Calculated properties

## FeNi2TeO6 (R3)
MACE-MPA-0 (machine-learned potential) results
lowest optical phonon at the zone centre (negative if imaginary): 146.4 cm⁻¹

## 2H-silver aluminum oxide, at a pressure of 8 GPa
PBE+D3(BJ) results
enthalpy relative to the I4mm structure: -927.9 meV/atom

## RuCo5 (P2/m), -0.5% uniaxial strain along [010]
DFT (PBE) results
density of states within about 0.2 eV of the Fermi level: 1.403 states/eV per atom
spin polarisation near the Fermi level: -44.60 %
largest spin moment on one atom: 1.732 μB
energy relative to the unstrained cell: 0.255 meV/atom
uniaxial stress, positive in tension: -1.411 GPa

## InCu7O4 (C2/m), +1% [001] uniaxial strain, lateral dimensions fixed
DFT (LDA) results
mean electron effective mass: 0.22 electron masses

## ordered Hf1.5Zr0.5NbN3 (P3m1), biaxial ε∥ = +2.4%, (0001) plane
LAK results
calculated band gap: 0.00 eV

## CuScAsCl, 2D sheet
DFT (r2SCAN) results
density of states within about 0.2 eV of the Fermi level: 0.933 states/eV per atom

## rock-salt hafnium monocarbide
DFT (PBEsol) results
density: 12.91 g/cm³
mean distance to the nearest neighbour: 2.306 Å
lattice constant a: 4.611 Å
mean distance from the Hf site to its 6 nearest neighbours: 2.306 Å
experimental value: density = 12.3 g/cm³ (cubic, 293 K), a = 4.641 Å

## potassium plumbite (Immm)
AM05 results
volume: 23.1 Å³ per atom